HSE gives ruthenium in an interstitial position (Ru_i) in monoclinic HfO2 (P21/c) (N↑ − N↓ equivalent to 0 μB at q = 0 and 1 μB at q = -1, higher-lying local minimum at q = -1) (remark: one charge is never the lowest (negative U); from an extrapolated curve; such values missed their lab check) a relaxation energy (charge -1, from the geometry of charge 0) of 0.52 eV and a Huang Rhys factor (charge -1, from the geometry of charge 0) of 14.